| compound | symmetry | system | functional | remark | result |
|---|---|---|---|---|---|
| one Y atom on free-standing monolayer 1T-PtSe2 with one Se vacancy in the upper face | - | where it lands from below | r2SCAN+rVV10 | - | Bader charge of Y 1.84 e; Y magnetic moment (Hirshfeld) 0.01 μ_B; total spin magnetic moment 1 μ_B; minimum Y–Se separation 2.61 Å; minimum Y–Pt separation 2.72 Å |
| lone yttrium adatom on suspended monolayer 1H-MoS2 with one Mo vacancy and its entire first S coordination shell of six atoms also vacant | - | where it lands | r2SCAN+rVV10 | - | Bader charge of Y 1.70 e; Y magnetic moment (Hirshfeld) 0.01 μ_B; total spin magnetic moment 1 μ_B; minimum Y–Mo separation 3.25 Å |
| single Y atom on suspended single-layer 1T-HfSe2 with one V_Se in the top face | - | where it lands from above | r2SCAN+rVV10 | - | Bader charge of Y 1.30 e; minimum Y–Se separation 2.73 Å; minimum Y–Hf separation 3.26 Å |
| cubic Y2O3 | Ia-3 | vacancy–vacancy defect pair (VY–VO), charge -1, on the Y site with 6 O at 2.25 to 2.33 Å | r²SCAN | - | q_Bader(Y) for one atom 4.3 Å from the defect center 2.20 e; q_Bader(Y) for one atom 4.4 Å from the defect center 2.20 e |
| one Y adatom on freestanding monolayer h-BN with a ring vacancy of six atoms | - | where it lands | r2SCAN+rVV10 | - | Bader charge of Y 2.04 e; Y magnetic moment (Hirshfeld) 0.26 μ_B; total spin magnetic moment 1 μ_B; minimum Y–N separation 2.65 Å; minimum Y–B separation 2.94 Å |
| Y_Ta in a-Ta36Si14N50 | - | mean over sites | r²SCAN | a learned potential made the glass | Bader charge of Y 1.89 e; Bader atomic volume of Y 12.1 Å^3; magnetic moment of Y 0.0 μ_B; distance from Y to its nearest neighbor 2.26 Å |
| Y atom inserted into amorphous Ta4N5 | - | relaxed from the largest voids, mean over sites | r²SCAN | a learned potential made the glass | QB(Y) at the TS of the lowest-Ea hop 1.93 e; Bader volume of Y at the transition state of the easiest hop 13.3 Å^3; on-site magnetic moment of yttrium at the saddle point of the lowest-activation-energy hop 0.0 μ_B; shortest interatomic distance to Y at the saddle point of the minimum-barrier jump 2.20 Å |
| anatase TiO2 | I41/amd | H–Y defect pair (H_i–Y_Ti), charge 0, atom: Y with 6 O at 2.11 to 2.29 Å, part of the defect | r²SCAN | - | ground-state Bader charge of Y 2.23 e |
| Cu | Fm-3m | Y_Cu at the unstable stacking fault along the 1/2[1-10] slip path on (110) | r²SCAN | - | yttrium Bader net charge at the nearest site to the fault plane 1.60 e; distance between yttrium and its closest atom, for Y on the site nearest the fault plane 2.552 Å; net atomic charge of Y from Bader analysis, far from the fault 1.51 e; nearest-neighbor distance of Y far from the fault 2.659 Å; defect relaxation volume away from the fault, in the bulk-like region 16.4 Å^3 |
| Ru | Fm-3m | yttrium on a ruthenium site at a coherent twin boundary (CTB) on (111) | r²SCAN | - | yttrium Bader net charge at the nearest site to the fault plane 1.48 e; distance between yttrium and its closest atom, for Y on the site nearest the fault plane 2.748 Å; net atomic charge of Y from Bader analysis, far from the fault 1.52 e; nearest-neighbor distance of Y far from the fault 2.801 Å; defect relaxation volume away from the fault, in the bulk-like region 11.6 Å^3 |
| Ta | Im-3m | Y on Ta's site at the top of the slip by 1/2[1-11] on (110) | r²SCAN | - | yttrium Bader net charge at the nearest site to the fault plane 1.17 e; distance between yttrium and its closest atom, for Y on the site nearest the fault plane 2.929 Å; net atomic charge of Y from Bader analysis, far from the fault 1.17 e; nearest-neighbor distance of Y far from the fault 2.97 Å; defect relaxation volume away from the fault, in the bulk-like region 8.4 Å^3 |
| Y atom inserted into amorphous Ru50Ta50 | - | relaxed from the largest voids, mean over sites | r²SCAN | a learned potential made the glass | net atomic charge of Y at its resting site from Bader analysis 1.47 e; volume enclosed by the zero-flux surfaces around Y at its equilibrium site 13.5 Å^3; magnetic moment of Y at rest 0.0 μ_B; nearest-neighbour distance from Y at its equilibrium position 2.68 Å |
| HfZrO4 | Pc | Y on Zr's site next to a vacancy of O, polar orthorhombic phase, Hf and Zr in alternate (001) planes, charge +1, on the O site with 2 Zr at 2.04 to 2.16 Å and 1 Hf at 2.13 Å, atom: Y with 7 O at 2.18 to 2.87 Å, part of the defect | r²SCAN | - | ground-state Bader charge of Y 2.22 e |
| one excess Y atom in hydrogenated a-SiCN at 39 at.% H | - | charge +3, mean over cells' lowest sites | r²SCAN | the glass is a bond-switching model | Bader charge of Y 2.11 e; total spin magnetic moment 0 μ_B |
| one Y atom on free-standing pristine monolayer 1H-WS2 | - | where it lands | r2SCAN+rVV10 | - | Bader charge of Y 1.11 e; Y magnetic moment (Hirshfeld) 1.43 μ_B; total spin magnetic moment 3 μ_B; minimum Y–S separation 2.66 Å; minimum Y–W separation 3.48 Å |
| single Y atom on suspended single-layer 1T-PtS2 with one V_S in the top face | - | where it lands from below | r2SCAN+rVV10 | - | Bader charge of Y 1.88 e; Y magnetic moment (Hirshfeld) 0.01 μ_B; total spin magnetic moment 1 μ_B; minimum Y–S separation 2.51 Å; minimum Y–Pt separation 2.67 Å |
| Ir | Fm-3m | yttrium on an iridium site at a coherent twin boundary (CTB) on (111) | r²SCAN | - | yttrium Bader net charge at the nearest site to the fault plane 1.61 e; distance between yttrium and its closest atom, for Y on the site nearest the fault plane 2.779 Å; net atomic charge of Y from Bader analysis, far from the fault 1.62 e; nearest-neighbor distance of Y far from the fault 2.769 Å; defect relaxation volume away from the fault, in the bulk-like region 8.1 Å^3 |
| GaAs | F-43m | yttrium on a gallium site at a coherent twin boundary (CTB) on (111), a rotation twin, charge 0 | r2SCAN (VASP) | - | yttrium Bader net charge at the nearest site to the fault plane 1.8 e; closest yttrium–arsenic contact at the position nearest the plane of the fault 2.711 Å; off-center displacement of Y at the site closest to the fault plane 0.03 Å; net atomic charge of Y from Bader analysis, far from the fault 1.8 e; smallest yttrium–arsenic separation well away from the fault 2.715 Å; off-site shift Δr(Y) at a site remote from the fault 0.02 Å |
| Co | P63/mmc | brittle cleavage along a (0001) sheet of Y solutes occupying Co lattice sites, 4.78 Y per nm² or 1 per 4 primitive cells of the plane, neutral cell, cut between atomic planes 1.98 Å apart, with Y on the relaxed surface after cleaving | GGA-PBEsol | - | Bader charge on Y 1.33 e; nearest Y–Co separation 2.72 Å; Y height above the topmost host atom 1.16 Å; local magnetic moment on Y 0.28 μ_B |
| monoclinic HfO2 | - | H–Y defect pair (H_i–Y_Hf), charge 0, atom: Y with 7 O at 2.15 to 2.35 Å and 1 H at 2.71 Å, part of the defect | r²SCAN | - | ground-state Bader charge of Y 2.23 e |
| Y atom inserted into amorphous InGaZnO4 | - | charge +3, mean over cells | r²SCAN | a learned potential made the glass | Bader atomic charge of Y at the TS of the hop 2.22 e; total spin magnetic moment at the top of the migration barrier 0 μ_B; closest-atom distance from Y in the transition-state configuration for migration 2.09 Å; host strain energy at the saddle point of the hop 6.62 eV |
| Au | Fm-3m | Y on Au's site at the top of the slip by 1/6[11-2] on (111) | r²SCAN | - | yttrium Bader net charge at the nearest site to the fault plane 1.86 e; distance between yttrium and its closest atom, for Y on the site nearest the fault plane 2.925 Å; net atomic charge of Y from Bader analysis, far from the fault 1.85 e; nearest-neighbor distance of Y far from the fault 2.948 Å; defect relaxation volume away from the fault, in the bulk-like region 8.4 Å^3 |
| Y_Ti in a-Ti42C17N41 | - | mean over sites | r²SCAN | a learned potential made the glass | Bader charge of Y 1.86 e; Bader atomic volume of Y 12.1 Å^3; magnetic moment of Y 0.0 μ_B; distance from Y to its nearest neighbor 2.18 Å |
| InSb | F-43m | yttrium replacing indium at the intrinsic stacking fault on the (111) plane, charge 0 | r2SCAN (VASP) | - | yttrium Bader net charge at the nearest site to the fault plane 1.7 e; closest yttrium–antimony contact at the position nearest the plane of the fault 2.979 Å; off-center displacement of Y at the site closest to the fault plane 0.05 Å; net atomic charge of Y from Bader analysis, far from the fault 1.7 e; smallest yttrium–antimony separation well away from the fault 2.975 Å; off-site shift Δr(Y) at a site remote from the fault 0.01 Å |